Computed values

Zr5MnGa3 (P63/mcm) | DFT-r2SCAN | density: 6.86 g/cm3 | formation energy with respect to competing phases: 79 meV atom⁻¹ | cohesive energy Ec: 4.93 eV atom⁻¹ | Fermi-level density of states: 0.74 per eV per atom